Simulation summary

1. rhombohedral Bi2Se3 [R-3m], H on Se's site, on the 6c site with 3 Bi neighbours at a mean 2.85 Å: r2SCAN+rVV10 shortest H–Bi separation, defect charge +1 2.11 angstrom, hydrogen displacement from the lattice site in the +1 charge state 1.07 angstrom